r²SCAN+U run on NiMnTeO6 in P42nm finished: vibrational contribution to the free energy at 50 K = 76 meV atom⁻¹, vibrational contribution to the free energy at 100 K = 76 meV atom⁻¹, vibrational contribution to the free energy at 200 K = 70 meV atom⁻¹, vibrational contribution to the free energy at 298 K = 57 meV atom⁻¹, vibrational contribution to the free energy at 600 K = -15 meV atom⁻¹, vibrational contribution to the free energy at 1000 K = -164 meV atom⁻¹
r²SCAN+rVV10 run on ordered Sr0.8Ca0.2Te in I4/mmm, tetragonal finished: vibrational contribution to the free energy at 50 K = 18 meV atom⁻¹, vibrational contribution to the free energy at 100 K = 11 meV atom⁻¹, vibrational contribution to the free energy at 200 K = -18 meV atom⁻¹, vibrational contribution to the free energy at 298 K = -59 meV atom⁻¹, vibrational contribution to the free energy at 600 K = -228 meV atom⁻¹, vibrational contribution to the free energy at 1000 K = -512 meV atom⁻¹
DFT (r2SCAN) run on In1 N1 Tb3 in Pm-3m, cubic finished: vibrational contribution to the free energy at 50 K = 30 meV atom⁻¹, vibrational contribution to the free energy at 100 K = 25 meV atom⁻¹, vibrational contribution to the free energy at 200 K = 2 meV atom⁻¹, vibrational contribution to the free energy at 298 K = -31 meV atom⁻¹, vibrational contribution to the free energy at 600 K = -176 meV atom⁻¹, vibrational contribution to the free energy at 1000 K = -427 meV atom⁻¹
DFT (r2SCAN) run on BaPr2CoS5 in I4/mcm finished: isochoric specific heat capacity (298 K) = 0.328 kJ/(kg K)
r²SCAN and HSE06 run on CuP2O6 in C2/c finished: vibrational frequency with the highest IR intensity = 1021 cm-1, integrated molar absorption coefficient of the strongest IR band = 1266 km/mol, total infrared intensity = 6886 km/mol, max. polar LO freq. = 1368 cm-1
DFT (r2SCAN) run on Cu1 Eu1 O6 Te1 in P-31c, trigonal, at 600 K finished: wavenumber below which vibrational modes carry 50% of the heat current = 68 cm-1, wavenumber below which vibrational modes carry 90% of the heat current = 215 cm-1
r²SCAN+rVV10 run on Br6 Pa1 Tl2 in P21/c, monoclinic finished: isochoric specific heat capacity (298 K) = 0.197 kJ/(kg K)
DFT (r2SCAN) run on B2 Ca2 O6 Zn1 in C2/m, monoclinic finished: isochoric specific heat capacity (298 K) = 0.710 kJ/(kg K)